DFT results

compound & space group & case & theory & remark & result \\
\hline
Mg$_{4}$Zn$_{4}$S$_{5}$Se$_{3}$ & No. 156 & In substituting for Zn (In$_{\mathrm{Zn}}$) (site 4 of 4), 1 in every 12 substituted & r2SCAN+rVV10 & doubtful & net spin magnetisation per cell 0.000 μB; highest spin magnetic moment among all atomic sites 0.000 μB \\
AgAlS$_{2}$ & No. 156 & Sn substituting for S (Sn$_{\mathrm{S}}$) (4-fold site), 1 in every 18 substituted & DFT (PBEsol) & doubtful & net spin magnetisation per cell 0.215 μB; highest spin magnetic moment among all atomic sites 0.043 μB \\
zeta-Nb$_{2}$O$_{5}$ & - & Ge substituting for Nb (Ge$_{\mathrm{Nb}}$), 1 in every 8 substituted & r2SCAN+D3(BJ)-ATM & - & net spin magnetisation per cell 1 μB; highest spin magnetic moment among all atomic sites 0.743 μB \\
Pb$_{4}$AsI$_{5}$ & No. 2 & neutral Pb vacancy (V$_{\mathrm{Pb}}$) (next to 1 As and 5 I), cell size N$_{atoms}$ = 30 & r2SCAN+rVV10 & doubtful: the moment doesn't fit the electron count, so bands are partly filled on this k-mesh & net spin magnetisation per cell 0.500 μB; highest spin magnetic moment among all atomic sites 0.188 μB \\
brownmillerite Sr2In2O5 & Ima2 & P substituting for O (site 1 of 3), 1 in 20 & DFT (PBEsol) & - & net spin magnetisation per cell 0.995 μB; highest spin magnetic moment among all atomic sites 0.325 μB \\
Y$_{2}$VPO$_{8}$ & No. 119 & N substituting for O (N$_{\mathrm{O}}$) (next to 1 P), 1 in every 24 substituted & r2SCAN+D3(BJ)-ATM & - & net spin magnetisation per cell 1 μB; highest spin magnetic moment among all atomic sites 0.564 μB \\
β-MoSi$_{2}$ & - & Mn substituting for Si (Mn$_{\mathrm{Si}}$), 1 in every 18 substituted & Hartree-Fock & doubtful: the moment doesn't fit the electron count, so bands are partly filled on this k-mesh & net spin magnetisation per cell 3.75 μB; highest spin magnetic moment among all atomic sites 4.595 μB \\
AuPS$_{2}$ & - & neutral P vacancy (V$_{\mathrm{P}}$) in a sheet, cell size N$_{atoms}$ = 32 & DFT-LDA & - & net spin magnetisation per cell 0.918 μB; highest spin magnetic moment among all atomic sites 0.161 μB \\
MgZn$_{7}$S$_{5}$Se$_{3}$ & No. 8 & neutral Zn vacancy (V$_{\mathrm{Zn}}$) (site 1 of 7), cell size N$_{atoms}$ = 32 & DFT (r2SCAN) & doubtful: the moment doesn't fit the electron count, so bands are partly filled on this k-mesh & net spin magnetisation per cell 1.111 μB; highest spin magnetic moment among all atomic sites 0.229 μB \\
spinel Ni$_{2}$GeO$_{4}$ & - & Sc substituting for Ni (Sc$_{\mathrm{Ni}}$), 1 in every 8 substituted & DFT (PBEsol) & - & net spin magnetisation per cell 13 μB; highest spin magnetic moment among all atomic sites 1.542 μB \\
Cs3BP2 & C2/c & Sn substituting for P, 1 in 8 & DFT (r2SCAN) & - & net spin magnetisation per cell 1 μB; highest spin magnetic moment among all atomic sites 0.264 μB \\
21R-SiC & R3m & Na substituting for Si (site 6 of 7), 3.57% Na & DFT (r2SCAN) & - & net spin magnetisation per cell 1 μB; highest spin magnetic moment among all atomic sites 0.301 μB \\
Cs2NaMnH6 & P-3m1 & neutral Cs vacancy, 30-atom cell & DFT (r2SCAN) & - & net spin magnetisation per cell 7 μB; highest spin magnetic moment among all atomic sites 2.024 μB \\
In$_{6}$Se$_{5}$S & No. 156 & Cl substituting for S (Cl$_{\mathrm{S}}$), 1 in every 4 substituted & RS-DDH & doubtful: a missing or small moment may come from starting with too little spin, or none & net spin magnetisation per cell 0.000 μB; highest spin magnetic moment among all atomic sites 0.000 μB \\
LiAgCl$_{2}$ & No. 122 & neutral Li vacancy (V$_{\mathrm{Li}}$), cell size N$_{atoms}$ = 32 & DFT (r2SCAN) & - & net spin magnetisation per cell 1 μB; highest spin magnetic moment among all atomic sites 0.121 μB \\
calcite-type FeBO$_{3}$ & No. 167 & neutral native B interstitial (B$_{\mathrm{i}}$), cell size N$_{atoms}$ = 40 & DFT (PBEsol) & doubtful & net spin magnetisation per cell 0.394 μB; highest spin magnetic moment among all atomic sites 3.769 μB \\
TiHf$_{2}$NbO$_{8}$ & No. 65 & neutral O vacancy (V$_{\mathrm{O}}$) (next to 2 Hf and 1 Nb), cell size N$_{atoms}$ = 24 & TASK & - & net spin magnetisation per cell 2 μB \\
monoclinic YNbO$_{4}$ & - & Sn substituting for Nb (Sn$_{\mathrm{Nb}}$), 1 in every 4 substituted & r2SCAN+rVV10 & - & net spin magnetisation per cell 1 μB; highest spin magnetic moment among all atomic sites 0.251 μB \\
MgSeO4 & Pnma & P substituting for O (site 3 of 3), 1 in 32 & DFT (r2SCAN) & - & net spin magnetisation per cell 1 μB; highest spin magnetic moment among all atomic sites 0.405 μB \\
ilmenite-type ZnTiO$_{3}$ & No. 148 & Ag substituting for Ti (Ag$_{\mathrm{Ti}}$), 1 in every 8 substituted & hybrid DFT (HSE06) & - & net spin magnetisation per cell 1 μB \\
cubic spinel Ge$_{3}$N$_{4}$ & - & Re substituting for Ge (Re$_{\mathrm{Ge}}$) (6-fold site), 1 in every 12 substituted & DFT (r2SCAN) & - & net spin magnetisation per cell 3 μB \\
ordered CdS$_{0.8}$Se$_{0.2}$ & No. 8 & neutral Cd vacancy (V$_{\mathrm{Cd}}$) (site 5 of 5), cell size N$_{atoms}$ = 30 & DFT (r2SCAN) & doubtful: the moment doesn't fit the electron count, so bands are partly filled on this k-mesh & net spin magnetisation per cell 0.986 μB; highest spin magnetic moment among all atomic sites 0.136 μB \\
La4MnOS6 & P63mc & F substituting for O, 1 in 4 & DFT (r2SCAN) & not the ground state & net spin magnetisation per cell 19 μB; highest spin magnetic moment among all atomic sites 4.351 μB \\
post-perovskite NaZnF$_{3}$ & - & neutral Zn-on-Na antisite (Zn$_{\mathrm{Na}}$), cell size N$_{atoms}$ = 30 & PBEsol+SOC & doubtful & net spin magnetisation per cell 0.481 μB; highest spin magnetic moment among all atomic sites 0.172 μB; maximum magnitude of the site-projected orbital moment 0.000 μB \\